ScZnInO4 (space group No. 74) by PET-OMat-S (machine-learned potential) (remark: without LO-TO splitting) -> ω_max(Γ) 584 cm^-1